First-principles data

compound; symmetry; theory; result
pyrite-type IrO2; -; r2SCAN; "average volume of iridium atoms by Bader partitioning 11.6 Å³; average volume of oxygen atoms by Bader partitioning 8.8 Å³"
triclinic Na4Sn4(C2O4)3F6; P-1; r2SCAN; "average volume of sodium atoms by Bader partitioning 8.7 Å³; average volume of tin atoms by Bader partitioning 22.8 Å³; average volume of carbon atoms by Bader partitioning 4.7 Å³; average volume of oxygen atoms by Bader partitioning 15.7 Å³; average volume of fluorine atoms by Bader partitioning 16.5 Å³"
Zr3TiO; Pm-3m; r2SCAN; "average volume of zirconium atoms by Bader partitioning 20.2 Å³; average volume of titanium atoms by Bader partitioning 18.9 Å³; average volume of oxygen atoms by Bader partitioning 10.1 Å³"
C28H28N2O8; P-1; r²SCAN+rVV10; "average volume of carbon atoms by Bader partitioning 8.7 Å³; average volume of hydrogen atoms by Bader partitioning 6.7 Å³; average volume of oxygen atoms by Bader partitioning 16.2 Å³; average volume of nitrogen atoms by Bader partitioning 14.6 Å³"
orthorhombic LiBS3; Pnma; r2SCAN; "average volume of lithium atoms by Bader partitioning 3.6 Å³; average volume of boron atoms by Bader partitioning 3.9 Å³; average volume of sulfur atoms by Bader partitioning 24.3 Å³"
monoclinic vanadium nickel phosphide (V3NiP2); Pm; r2SCAN; "average volume of vanadium atoms by Bader partitioning 9.9 Å³; average volume of nickel atoms by Bader partitioning 10.9 Å³; average volume of phosphorus atoms by Bader partitioning 15.9 Å³"
orthorhombic HfO(SO4); Pnma; r2SCAN; "average volume of hafnium atoms by Bader partitioning 10.3 Å³; average volume of sulfur atoms by Bader partitioning 3.4 Å³; average volume of oxygen atoms by Bader partitioning 17.0 Å³"
rhombohedral LaBN2; R-3c; r2SCAN; "average volume of lanthanum atoms by Bader partitioning 18.6 Å³; average volume of boron atoms by Bader partitioning 2.2 Å³; average volume of nitrogen atoms by Bader partitioning 15.7 Å³"